DFT results

Li2Cu2HfTe4 (C2/m) by r²SCAN+rVV10 → average Bader volume per Li atom 4.2 Å^3, average Bader volume per Cu atom 14.6 Å^3, average Bader volume per Hf atom 14.8 Å^3, average Bader volume per Te atom 39.7 Å^3
monoclinic Y6P2TeS3 (#12) by r2SCAN → absorption cross section per unit volume of a small sphere in water from 400 to 700 nm 22 μm²/μm³, absorption cross section per unit volume of a small sphere in water from 700 to 1350 nm 19 μm²/μm³